Calculated properties

Task: estimate the DFT-PBE result for CaFe$_{4}$P$_{2}$ (P4$_{2}$/mnm, #136).
Answer: length of lattice vector a 7.032 angstrom and c-axis lattice parameter 3.601 angstrom

Q: What does DFT-PBE give for a 2D slab of Bi$_{2}$Sb$_{4}$Te$_{9}$ (under an in-plane biaxial strain of -1%)?
A: The directionally averaged hole effective mass (harmonic mean) is 0.513 m0, the energy difference ΔE with respect to the unstrained lattice is 1.496 meV/atom and the mean normal membrane stress (tension positive) is -0.737 N/m.

Task: estimate the DFT-r2SCAN result for CsRb$_{3}$H$_{4}$ (Pm$\bar{3}$m, #221) (under uniaxial strain of +1.5% in the [110] direction).
Answer: computed minimum vertical band gap 2.776 eV

Task: estimate the LDA (VWN) result for Re$_{2}$S$_{3}$Se (P$\bar{3}$m1, #164).
Answer: computed electronic band gap 0.00 eV